amorphous SiO2 with 4.1 OH per nm², dicarbonyl(cyclopentadienyl)(ethyl)ruthenium adsorbed on a full inhibitor layer of (dimethylamino)trimethylsilane (bound by SiMe3(NMe2) + H* → SiC3H9* + C2H7N; 2.8 per nm²), 1.45 nm² cell; transition-state theory on r²SCAN+rVV10 (remark: not checked against measurements; one patch of a glass that a learned potential made; the slab has a lower form; with estimated vibrations); 150 °C rate constant for desorption as the intact molecule, as log10(k/s⁻¹) 12.1